Computed values

Within HSE06, the In_Hf-Zr_Hf complex in monoclinic hafnium oxide (charge 0, spin 1/2, about C1 symmetry, nucleus: O with 3 Hf at 2.09 to 2.15 Å and 1 O at 2.33 Å, 2.33 Å from the atom with the most spin) is found to have a ¹⁷O A-tensor eigenvalue of smallest magnitude of 1.89 MHz, an intermediate-magnitude principal value of the ¹⁷O hyperfine tensor of 2.77 MHz, a principal component of A(¹⁷O) with the largest absolute value of -144 MHz and a core spin-polarisation contribution to A_iso(¹⁷O) of 41.5 MHz.